Pd8NiPt3 (space group P1); HSE06 hybrid DFT (remark: doubtful: it includes the strain energy of another functional's geometry); energy of mixing from Pd2Ni and Pd2Pt in the C2/m structure: -23.28 meV/atom